| Compound | Space group | Functional | Lowest optical phonon at the zone centre (negative if imaginary) [cm⁻¹] |
|---|---|---|---|
| CS2 | P42/mnm | LDA | 48.05 |